DFT results

PET-OMAD-S (machine-learned potential) gives Hf3MoSi2 (Cmmm) a volume of 17 Å³ per atom.
HSE06 gives Al2Ca3As4 (C2/c) (+1.2% biaxial strain in the (010) plane) a calculated smallest direct gap of 1.780 eV, an energy relative to the unstrained cell of 2.310 meV/atom and a mean in-plane stress, positive in tension of 1.226 GPa.
PBEsol gives Sr3As2 (P-3m1) an elastic Debye temperature of 211.3 K.
r2SCAN gives Ga2CO (P-4m2) a volume of 12 Å³ per atom.
r²SCAN+D3(BJ)-ATM predicts that Sn8TiHf3 (P422) has a density of states within about 0.4 eV of the Fermi level of 0.489 states/eV per atom.
HSE06 gives La2YLuPSbBi2 (Pm) a density of states within about 0.4 eV of the Fermi level of 0.113 states/eV per atom, a highest zone-centre vibration of the computed cell of 225.6 cm⁻¹ and an energy of mixing from La2Y2PSbBi2 and La2Lu2PSbBi2 in the P2/m structure of -0.700 meV/atom.
MACE-MPA-0 (machine-learned potential) predicts that Pb2La (I41/amd) has a volume of 34 Å³ per atom.
PBEsol gives YSc5N6 (P2/m) a formation energy of -2.0 eV per atom.
HISS predicts that AsTaO4 (I41/a) has a volume of 11 Å³ per atom.
PBEsol gives CuPtSb2 (P-3m1) (on the lattice of NiCuSb2) a mean distance to the nearest neighbour of 2.587 Å and a mean distance from the Pt site to its 8 nearest neighbours of 2.628 Å.
PET-OMat-S (machine-learned potential) gives Tl2MoNaF6 (Fm-3m) (+2% biaxial strain in the (111) plane) an energy relative to the unstrained cell of 2.356 meV/atom and a mean in-plane stress, positive in tension of 1.070 GPa.
revM06 predicts that GaIn5Sb5As (P3m1) has a volume of 32 Å³ per atom.
evGW0@r²SCAN predicts that SnNa2K2O4 (C2/m) (on the lattice of K2Na2PbO4) has a calculated smallest direct gap of 2.886 eV.
PBEsol+DMFT predicts that Ga2V5ZrN2 (Amm2) has a largest lasting moment of a d shell in the paramagnet of 0.348 μB, a largest instantaneous moment of a d shell of 1.884 μB and a mass enhancement of the quasiparticles of 1.370.
PBEsol predicts that CrTaC (P3m1) (+0.75% biaxial strain in the (11-20) plane) (remark: without LO-TO splitting) has a highest zone-center phonon frequency of 684 cm⁻¹.
PBEsol gives InCuCd2S4 (I-42m) a volume of 23 Å³ per atom.